Computed values

crystal  symmetry  system  theory  result
Rb2HfZr3O9  R3m  -  r2SCAN meta-GGA  density ρ 5.50 g/cm³; energy relative to competing phases 45 meV per atom; cohesive energy per atom 6.66 eV/atom
monoclinic Cs3 H6 In1  C2/m  compare: mixture  LDA against the same mixture  ΔE_LDA vs. competing-phase mixture 2 meV per atom